Relaxed structures from a DFT study of Sn on In's site at the P core of the 90° Shockley partial in InP (F-43m)

They can include metastable forms and reference structures, such as a clean host or a free molecule. Learned potentials proposed many of the starting structures, and made any amorphous part.

The defect in the dipole's cell (In287P288Sn, charge -1), relaxed in r2SCAN:
576
Lattice="20.4103 -20.5032 0.021 22.9027 20.5032 -0.0398 0 0 16.707" pbc="T T T"
P 11.423 -10.649 0.013
P 21.133 -7.266 0.005
P 28.313 -7.256 0.01
In 8.952 -6.366 0.014
In 23.543 -6.404 0.006
In 30.715 -6.407 0.035
P 37.689 -3.933 0.002
P 8.852 -3.811 0.013
P 23.679 -3.844 0.003
P 30.807 -3.842 0.029
In 3.967 -2.978 0.005
In 18.926 -2.985 0.001
In 26.085 -2.972 0.003
P 19.354 -0.451 -0.005
In 1.115 0.427 0.002
In 8.187 0.408 0.034
P 22.07 2.989 -0.006
In 17.377 3.903 0
In 24.49 3.861 -0.007
In 31.873 3.914 0.029
P 17.442 6.446 0.01
P 24.603 6.418 -0.004
P 31.875 6.462 -0.004
In 19.835 7.281 0
In 27.026 7.263 -0.001
In 34.324 7.274 -0.024
P 12.649 9.797 -0.005
P 19.844 9.831 0.009
P 27.055 9.826 -0.007
In 15.039 10.645 0.045
In 22.239 10.693 -0.007
In 29.474 10.685 0.005
P 22.186 13.25 -0.011
P 29.441 13.248 -0.017
In 17.389 14.027 -0.001
In 24.59 14.104 -0.021
In 19.635 17.491 -0.03
P 3.539 -0.44 0.066
P 14.997 13.194 0.112
In 14.541 0.596 0.199
In 33.231 -3.069 0.306
P 34.168 -0.637 0.838
Sn 32.096 0.724 1.128
In 12.053 0.598 1.465
P 36.167 -0.659 1.815
P 12.751 -3.719 1.928
In 12.672 -6.297 2.029
In 25.367 0.442 2.016
In 40.848 0.443 2.038
P 11.425 3.041 2.015
In 35.557 3.72 2.034
In 6.758 3.9 2.031
In 13.787 3.944 2.05
In 9.068 7.289 2.032
In 23.225 17.51 2.048
P 22.846 20.057 2.044
P 17.623 -17.51 2.083
In 20.033 -16.652 2.091
P 19.914 -14.097 2.09
P 27.086 -14.057 2.067
In 15.033 -13.264 2.088
In 22.32 -13.244 2.09
P 15.038 -10.684 2.087
P 22.285 -10.687 2.089
P 29.453 -10.673 2.082
In 31.863 -9.881 2.096
In 10.215 -9.764 2.113
In 17.465 -9.824 2.093
In 24.685 -9.824 2.092
P 17.515 -7.258 2.099
P 24.717 -7.271 2.092
P 31.848 -7.344 2.107
P 10.231 -7.177 2.1
In 19.941 -6.406 2.095
In 27.118 -6.426 2.094
P 27.216 -3.873 2.085
P 5.225 -3.816 2.105
P 20.091 -3.846 2.101
In 36.54 -3.18 2.14
In 29.617 -3.053 2.119
In 22.515 -2.97 2.089
In 7.647 -2.914 2.14
In 15.277 -2.928 2.061
P 30.004 -0.52 2.085
P 15.9 -0.441 2.119
P 22.926 -0.43 2.069
In 4.788 0.432 2.13
In 18.272 0.426 2.112
P 33.036 2.94 2.133
P 4.395 2.978 2.069
P 18.506 2.983 2.087
P 25.708 2.988 2.067
In 28.171 3.813 2.066
In 20.9 3.852 2.089
P 35.515 6.323 2.05
P 21.007 6.409 2.09
P 28.247 6.386 2.08
P 13.841 6.478 2.086
In 30.682 7.234 2.139
In 16.245 7.268 2.098
In 23.409 7.277 2.086
P 16.245 9.813 2.122
P 23.439 9.838 2.084
P 30.707 9.819 2.094
In 18.637 10.663 2.097
In 25.85 10.696 2.081
P 18.585 13.213 2.099
P 25.814 13.258 2.071
In 20.97 14.086 2.079
In 28.229 14.127 2.075
P 20.839 16.641 2.06
In 34.217 -6.48 2.247
P 7.241 -0.375 2.252
P 34.153 -3.942 2.474
P 12.316 -0.419 3.854
In 37.116 0.425 4.04
P 13.857 -7.19 4.149
In 11.643 -2.884 4.088
P 26.436 -0.443 4.143
P 39.593 -0.44 4.074
In 1.137 0.432 4.149
In 28.848 0.407 4.136
P 14.922 2.973 4.122
P 36.842 2.969 4.131
P 7.877 3.107 4.141
In 39.28 3.834 4.123
In 10.267 3.943 4.113
P 10.258 6.484 4.122
In 34.297 7.211 4.15
P 24.44 16.648 4.141
In 19.647 17.522 4.144
P 21.229 -17.52 4.177
In 23.629 -16.661 4.181
P 16.276 -14.106 4.172
P 23.509 -14.107 4.178
In 18.695 -13.25 4.175
In 25.904 -13.25 4.173
P 11.418 -10.697 4.186
P 18.676 -10.689 4.176
P 25.857 -10.699 4.178
In 28.254 -9.866 4.175
In 13.829 -9.777 4.167
In 21.09 -9.834 4.177
P 21.137 -7.275 4.178
P 28.253 -7.327 4.184
In 30.666 -6.57 4.204
In 16.307 -6.369 4.183
In 23.542 -6.405 4.177
In 9.031 -6.238 4.191
P 30.646 -4.056 4.198
P 23.679 -3.851 4.174
P 37.725 -3.929 4.241
P 16.425 -3.805 4.192
P 9.066 -3.632 4.197
In 3.94 -2.99 4.182
In 18.892 -2.968 4.183
In 26.087 -2.985 4.172
P 3.542 -0.447 4.172
P 19.349 -0.436 4.241
In 14.712 0.401 4.195
In 21.777 0.434 4.187
P 29.344 2.932 4.188
P 22.087 2.985 4.171
In 17.311 3.832 4.167
In 24.508 3.852 4.16
P 31.888 6.269 4.214
P 17.408 6.391 4.184
P 24.618 6.417 4.166
In 19.804 7.248 4.176
In 12.654 7.294 4.172
In 27.039 7.274 4.164
P 12.641 9.832 4.18
P 19.829 9.804 4.181
P 27.082 9.846 4.163
In 15.048 10.626 4.216
In 22.223 10.676 4.172
In 29.504 10.731 4.171
P 22.176 13.233 4.166
P 29.51 13.313 4.156
In 17.4 14.027 4.205
In 24.577 14.093 4.157
In 31.859 3.637 4.308
P 15.024 13.162 4.271
In 8.363 0.589 4.381
In 32.875 -2.955 4.545
P 32.127 -0.521 5.135
In 10.846 0.591 5.653
P 30.118 -0.669 6.059
P 36.101 -0.508 6.154
In 40.835 0.431 6.156
P 11.432 3.04 6.177
In 13.821 3.86 6.225
P 13.835 6.416 6.242
P 35.554 6.393 6.242
In 9.068 7.279 6.224
In 25.846 10.679 6.249
P 25.804 13.24 6.241
In 28.218 14.104 6.236
P 20.844 16.649 6.235
In 23.229 17.521 6.23
P 22.865 20.072 6.197
P 17.6 -17.519 6.255
In 20.017 -16.664 6.262
P 19.902 -14.106 6.267
P 27.084 -14.065 6.276
In 22.31 -13.254 6.267
In 15.065 -13.229 6.261
P 15.05 -10.661 6.252
P 22.275 -10.696 6.269
P 29.451 -10.679 6.266
In 31.855 -9.873 6.296
In 10.216 -9.777 6.271
In 17.476 -9.818 6.262
In 24.674 -9.835 6.263
P 17.526 -7.258 6.257
P 24.698 -7.284 6.269
P 31.847 -7.337 6.311
P 10.23 -7.187 6.273
In 27.101 -6.461 6.274
In 19.95 -6.407 6.264
In 12.669 -6.304 6.261
P 20.098 -3.852 6.26
P 27.161 -3.914 6.277
P 5.204 -3.846 6.26
P 12.739 -3.72 6.269
In 29.553 -3.15 6.275
In 22.522 -2.98 6.264
In 36.495 -3.049 6.287
In 7.614 -2.921 6.262
In 15.244 -2.914 6.303
P 6.995 -0.433 6.313
P 22.936 -0.442 6.27
In 4.628 0.425 6.293
In 18.111 0.432 6.313
In 25.345 0.451 6.252
P 4.385 2.983 6.255
P 18.482 2.977 6.259
P 25.69 2.997 6.258
In 20.889 3.838 6.253
In 28.134 3.848 6.251
In 35.626 3.827 6.265
In 6.758 3.889 6.257
P 21 6.399 6.262
P 28.237 6.409 6.259
In 16.229 7.25 6.274
In 30.682 7.233 6.268
In 23.405 7.264 6.252
P 16.24 9.798 6.301
P 23.435 9.825 6.256
P 30.706 9.817 6.254
In 18.636 10.641 6.274
P 18.6 13.188 6.282
In 20.974 14.092 6.253
In 34.234 -6.507 6.371
P 15.651 -0.377 6.42
P 33.228 2.901 6.424
P 34.174 -3.972 6.473
In 33.763 0.373 6.825
P 10.575 -0.436 8.027
In 29.097 0.412 8.22
In 37.347 0.392 8.172
In 25.897 -13.201 8.348
In 13.84 -9.804 8.347
P 13.892 -7.233 8.326
P 16.48 -3.844 8.347
In 11.269 -2.905 8.258
P 19.353 -0.453 8.35
P 39.745 -0.454 8.28
P 26.607 -0.434 8.281
In 21.757 0.439 8.337
P 36.879 2.931 8.334
P 7.934 2.982 8.322
P 22.07 2.988 8.347
P 29.384 2.962 8.318
P 15 3.108 8.338
In 39.288 3.848 8.318
In 10.294 3.896 8.277
In 24.49 3.861 8.342
P 10.256 6.443 8.304
P 24.601 6.418 8.347
In 34.305 7.242 8.333
In 12.658 7.251 8.331
In 27.024 7.263 8.347
P 12.649 9.791 8.346
P 27.055 9.825 8.343
In 22.239 10.691 8.345
In 29.477 10.675 8.342
P 22.188 13.248 8.342
P 29.442 13.241 8.33
In 24.591 14.103 8.331
P 24.463 16.659 8.315
In 19.636 17.493 8.325
P 21.222 -17.521 8.351
In 23.618 -16.658 8.359
P 16.279 -14.094 8.354
P 23.513 -14.099 8.356
In 18.698 -13.241 8.357
P 11.416 -10.674 8.368
P 18.673 -10.679 8.356
P 25.874 -10.653 8.353
In 21.088 -9.826 8.357
In 28.279 -9.819 8.352
P 21.133 -7.265 8.359
P 28.304 -7.267 8.363
In 8.951 -6.369 8.363
In 16.332 -6.398 8.35
In 23.543 -6.401 8.36
In 30.708 -6.434 8.391
P 30.786 -3.876 8.386
P 37.692 -3.932 8.361
P 8.852 -3.814 8.365
P 23.681 -3.841 8.36
In 3.969 -2.977 8.357
In 18.925 -2.987 8.355
In 26.088 -2.962 8.358
P 3.545 -0.44 8.418
In 1.123 0.428 8.354
In 8.187 0.407 8.385
In 31.866 3.766 8.434
In 17.375 3.903 8.351
P 17.441 6.445 8.361
P 31.882 6.351 8.373
In 19.834 7.279 8.353
P 19.845 9.828 8.364
In 15.042 10.634 8.39
P 15.003 13.18 8.445
In 17.39 14.026 8.358
In 33.194 -3.086 8.643
In 14.539 0.596 8.55
P 33.946 -0.622 9.286
In 12.051 0.598 9.817
P 36.02 -0.635 10.117
P 12.751 -3.718 10.281
P 17.633 -17.508 10.431
In 20.04 -16.648 10.442
P 19.916 -14.094 10.441
P 27.085 -14.06 10.421
In 15.028 -13.271 10.444
In 22.322 -13.241 10.443
P 15.036 -10.689 10.442
P 22.287 -10.684 10.442
P 29.45 -10.68 10.436
In 17.462 -9.826 10.446
In 24.687 -9.82 10.445
P 24.721 -7.266 10.445
In 19.941 -6.406 10.449
In 27.122 -6.42 10.446
In 12.672 -6.297 10.38
P 27.224 -3.863 10.441
In 22.516 -2.969 10.444
In 15.276 -2.928 10.413
P 30.032 -0.499 10.383
P 22.928 -0.428 10.423
In 25.368 0.445 10.357
In 40.862 0.446 10.381
P 4.395 2.977 10.421
P 11.424 3.041 10.368
P 18.503 2.984 10.44
P 25.706 2.992 10.421
In 35.539 3.71 10.417
In 28.166 3.821 10.427
In 6.758 3.897 10.384
In 13.786 3.943 10.403
In 20.898 3.852 10.44
P 35.507 6.313 10.412
P 21.006 6.409 10.443
P 28.242 6.392 10.431
P 13.841 6.476 10.44
In 9.067 7.283 10.386
In 23.406 7.278 10.436
P 23.438 9.838 10.436
P 30.705 9.825 10.436
In 25.849 10.697 10.43
P 25.815 13.258 10.423
In 20.973 14.084 10.431
In 28.23 14.129 10.419
P 20.844 16.639 10.411
In 23.23 17.509 10.401
P 22.855 20.056 10.393
In 31.862 -9.9 10.45
In 10.215 -9.763 10.459
P 31.848 -7.366 10.461
P 17.515 -7.259 10.453
P 10.231 -7.176 10.451
P 5.226 -3.815 10.455
P 20.091 -3.845 10.456
In 36.517 -3.148 10.469
In 29.625 -3.041 10.462
In 7.649 -2.913 10.491
P 15.898 -0.441 10.471
In 4.793 0.432 10.482
In 18.268 0.428 10.463
In 30.676 7.242 10.46
In 16.246 7.265 10.451
P 16.246 9.81 10.473
In 18.637 10.661 10.452
P 18.588 13.212 10.453
In 34.228 -6.537 10.586
P 7.245 -0.375 10.605
P 33.027 2.878 10.579
P 34.165 -4.003 10.774
In 32.343 0.405 11.008
P 12.316 -0.417 12.207
In 37.121 0.422 12.337
In 11.644 -2.882 12.44
P 39.597 -0.439 12.402
In 28.825 0.429 12.416
P 21.234 -17.519 12.528
In 23.632 -16.66 12.534
P 16.283 -14.102 12.525
P 23.51 -14.106 12.531
In 18.702 -13.246 12.528
In 25.904 -13.249 12.527
P 11.422 -10.674 12.539
P 18.68 -10.686 12.529
P 25.856 -10.698 12.531
In 28.253 -9.869 12.528
In 13.835 -9.766 12.52
In 21.094 -9.83 12.53
P 21.141 -7.272 12.531
P 28.25 -7.329 12.537
P 13.86 -7.181 12.502
In 16.31 -6.365 12.536
In 23.547 -6.402 12.531
In 9.032 -6.233 12.541
P 30.636 -4.071 12.539
P 16.425 -3.801 12.545
P 23.686 -3.846 12.528
In 3.942 -2.991 12.535
In 18.891 -2.965 12.536
In 26.094 -2.983 12.529
P 3.548 -0.448 12.524
P 26.434 -0.436 12.493
In 1.146 0.433 12.498
In 14.711 0.402 12.548
In 21.771 0.438 12.534
P 14.922 2.975 12.477
P 22.083 2.988 12.523
P 29.357 2.953 12.54
P 36.865 2.969 12.478
P 7.876 3.106 12.495
In 17.31 3.834 12.521
In 39.297 3.839 12.471
In 10.267 3.941 12.468
In 24.502 3.858 12.509
P 17.407 6.394 12.54
P 24.614 6.421 12.518
P 10.258 6.483 12.477
In 19.804 7.248 12.53
In 34.311 7.24 12.504
In 12.655 7.29 12.528
In 27.034 7.281 12.514
P 12.643 9.828 12.538
P 19.83 9.804 12.535
P 27.08 9.852 12.514
In 22.225 10.675 12.526
In 29.497 10.748 12.509
P 22.177 13.232 12.519
P 29.508 13.326 12.503
In 17.398 14.042 12.55
In 24.579 14.092 12.51
P 24.442 16.647 12.494
In 19.646 17.523 12.488
In 30.664 -6.591 12.553
P 37.713 -3.909 12.567
P 9.067 -3.628 12.55
P 19.344 -0.433 12.592
P 31.876 6.368 12.572
In 15.053 10.615 12.572
P 15.031 13.151 12.627
In 8.363 0.589 12.736
In 31.855 3.786 12.655
In 32.922 -3.119 12.85
P 32.228 -0.632 13.477
In 10.846 0.591 14.008
P 30.157 -0.622 14.33
P 36.138 -0.492 14.46
In 40.844 0.433 14.49
P 11.432 3.04 14.531
P 22.87 20.072 14.542
P 17.61 -17.518 14.604
In 20.025 -16.661 14.615
P 19.907 -14.103 14.619
P 27.084 -14.064 14.629
In 15.082 -13.215 14.614
In 22.315 -13.25 14.621
P 22.28 -10.691 14.622
P 29.452 -10.677 14.62
P 15.058 -10.649 14.605
In 10.22 -9.758 14.624
In 17.484 -9.811 14.615
In 24.68 -9.827 14.617
P 17.53 -7.253 14.61
P 24.709 -7.274 14.623
P 10.232 -7.172 14.627
In 19.953 -6.403 14.617
In 27.113 -6.445 14.629
In 12.672 -6.296 14.614
P 27.193 -3.893 14.63
P 5.204 -3.845 14.615
P 20.099 -3.849 14.612
P 12.74 -3.713 14.622
In 29.59 -3.117 14.616
In 22.522 -2.978 14.616
In 36.505 -3.036 14.629
In 7.614 -2.92 14.617
P 22.928 -0.439 14.617
In 4.627 0.425 14.649
In 25.328 0.463 14.596
P 4.384 2.983 14.61
P 18.482 2.979 14.613
P 25.683 3.005 14.608
In 20.889 3.84 14.608
In 6.757 3.889 14.611
In 13.822 3.86 14.58
In 28.127 3.852 14.606
In 35.654 3.858 14.598
P 13.836 6.417 14.599
P 21.001 6.4 14.616
P 28.231 6.418 14.609
P 35.57 6.42 14.593
In 9.068 7.28 14.578
In 16.23 7.252 14.632
In 23.406 7.265 14.608
In 30.648 7.308 14.616
P 23.436 9.826 14.611
P 30.696 9.873 14.604
In 18.636 10.645 14.625
In 25.848 10.681 14.604
P 18.597 13.194 14.627
P 25.805 13.241 14.596
In 20.974 14.092 14.605
In 28.218 14.105 14.591
P 20.839 16.65 14.583
In 23.226 17.52 14.581
In 31.856 -9.871 14.651
P 31.848 -7.333 14.666
In 34.242 -6.526 14.729
In 15.245 -2.91 14.656
P 6.994 -0.432 14.668
In 18.11 0.434 14.667
P 33.239 2.987 14.732
P 16.24 9.801 14.664
P 34.194 -3.986 14.841
P 15.651 -0.374 14.773
In 33.833 0.483 15.137
P 10.575 -0.435 16.383
In 37.382 0.388 16.508
In 11.27 -2.903 16.614
P 39.775 -0.456 16.617
P 26.57 -0.44 16.62
In 29.046 0.405 16.603
In 10.294 3.898 16.631
P 21.221 -17.521 16.708
In 23.617 -16.657 16.714
P 16.284 -14.094 16.707
P 23.515 -14.097 16.71
In 18.703 -13.241 16.71
In 25.898 -13.197 16.702
P 18.676 -10.679 16.709
P 25.878 -10.648 16.707
In 13.849 -9.791 16.7
In 21.09 -9.825 16.71
In 28.283 -9.81 16.705
P 13.896 -7.223 16.679
In 16.336 -6.392 16.703
P 16.481 -3.84 16.701
In 21.757 0.441 16.691
P 36.888 2.926 16.666
P 7.935 2.983 16.677
P 29.396 2.976 16.661
P 15.002 3.108 16.692
In 39.296 3.846 16.666
P 10.257 6.445 16.659
In 12.658 7.255 16.686
P 24.459 16.66 16.669
